fluorite-type SnO2 by DFT (PBE) → crystallographic density Dx 7.420 g/cm^3, mean nearest-neighbour distance 2.221 Å, a 5.129 Å, d_min(Sn–any atom) 2.221 Å; vs measured: SnO2 (P42/mnm): density = 7 g/cm³ (288 to 298 K)
NbFePb2O6 (space group P4/mmm, No. 123) by DFT (PBEsol) → volume 12.4 A^3/atom